NbMn3B2 (P6/mmm) / r²SCAN / reflectivity at 450 nm 51 % / reflectivity at 550 nm 50 % / reflectivity at 633 nm 57 % / reflectivity at 650 nm 57 %
CaPdCu2Ga4 (R-3m, #166) / r²SCAN / CIELAB lightness L* 79 / redness (a*) 4 / CIELAB yellow-blue coordinate b* 9 / C* value in CIELAB color space 10
ScZrFeRh (P4mm) / r²SCAN / formation enthalpy -0.49 eV/atom
Mn(NH3)2Cl2 (C2/m) / r2SCAN+U+rVV10 / effective mass of holes at 4° to the c-axis 2.5 m_e / effective hole mass along a direction tilted 4° from the normal to the b–c plane 2.8 m_e
CaZrAs2 (R-3m) / r²SCAN (remark: metallic, and in good metals electrons carry most of the heat) / electronic thermal conductivity at 300 K from the Wiedemann–Franz law (PBEsol) 25 W/m·K / B/G ratio 1.49 / longitudinal acoustic velocity 5.37 km/s / transverse elastic wave velocity v_t 3.20 km/s / mean sound speed 3.54 km/s / Debye temperature 370 K / glass limit of κ_lat 0.81 W/m·K
Y5Os2O12 (C2/m, #12) / r²SCAN / Y 4d orbital occupancy per atom 1.2 / Y 4d-band center vs. VBM (occupied states) -3.88 eV / Os 5d orbital occupancy per atom 5.5 / Os 5d-band center vs. VBM (occupied states) -4.75 eV / O 2p orbital occupancy per atom 4.9 / O 2p-band center vs. VBM (occupied states) -3.86 eV
Tl2SeBr6 (I4/m) / r2SCAN+rVV10 / calculated SOC-corrected minimum direct gap 2.04 eV
Ag5AsO6 (C2/m, #12) / r²SCAN / worst-axis ρ_0λ 50.2 ×10⁻¹⁶ Ω m²
Ba2BeAs2 (Ibam, #72) / r2SCAN+rVV10 / modulus of rigidity (G) 23.0 GPa / Young's modulus 58.3 GPa / Poisson's ratio (μ) 0.27 / mass per unit volume 5.07 g/cm³ / inverse volume compressibility 42.1 GPa / universal anisotropy 0.83
LiSc3I8 (R-3m, #166) / r2SCAN+rVV10 / bandgap calculated with spin–orbit coupling (SOC) 0.00 eV
CsV3O6(SeO3)2 (P6_3, #173) / HSE06 / calculated E_gap 4.03 eV
Ru2PdGa3 (P4/mmm, #123) / r²SCAN / interband imaginary permittivity ε″ at 3 eV 12 / interband imaginary permittivity ε″ at 5 eV 6.6